Calculated properties

Calculations on the Au(Si)-F(i) associate in diamond cubic silicon (space group Fd-3m) (charge 0, spin 1, about Cs symmetry, nucleus: Si with 4 Si at 2.34 to 2.36 Å, 3.74 Å from the atom with the most spin) with r²SCAN on HSE06 geometries (remark: the ground state is unsure; the isotropic part lacks core polarization) yield an isotropic HFCC of ²⁹Si of -19.1 MHz and a b(²⁹Si) (A∥ = a + 2b) of -2.68 MHz.